rutile germania, substitutional N on the O site paired with substitutional Al on the Ge site (NO–AlGe), charge +1, spin 1/2, about C1 symmetry, nucleus: Ge with 5 O at 1.84 to 1.92 Å and 1 N at 1.94 Å, 1.94 Å from the atom with the most spin; DD-PBE0 on HSE06 geometries (remark: this charge is never the stable one; the isotropic part lacks core polarization); isotropic ⁷³Ge hyperfine coupling a: 13.8 MHz; axial ⁷³Ge hyperfine coupling b (A∥ = a + 2b): 0.39 MHz
zinc-blende SiGe, interstitial F atom paired with substitutional B on the Si site (F_i–B_Si), an ordered alloy, charge -1, spin 1/2, about C3v symmetry, nucleus: Ge with 4 Si at 2.39 to 2.40 Å, 3.32 Å from the atom with the most spin, mean of 3 alike; PBEsol on HSE06 geometries (remark: this charge is never the stable one; probably depends on the cell's size; the isotropic part lacks core polarization); isotropic ⁷³Ge hyperfine coupling a: -14.7 MHz; axial ⁷³Ge hyperfine coupling b (A∥ = a + 2b): 0.11 MHz
diamond-cubic germanium, Au on a lattice site (AuGe), at the measured lattice, charge 0, spin 1/2, about Cs symmetry, nucleus: Ge with 4 Ge at 2.45 Å, 4.0 Å from the atom with the most spin, mean of 2 alike; PBEsol on HSE06 geometries (remark: sensitive to the k-mesh; rough, as it's sensitive to the k-mesh; the isotropic part lacks core polarization); isotropic ⁷³Ge hyperfine coupling a: -6.45 MHz; axial ⁷³Ge hyperfine coupling b (A∥ = a + 2b): -1.91 MHz